Simulation summary

1. BaCeCu₂Cl₈ in P3̄: HSE06 theoretical lowest direct bandgap 1.50 eV, bandgap calculated with spin–orbit coupling (SOC) 1.31 eV, theoretical direct gap Eg,dir with spin-orbit coupling included 1.32 eV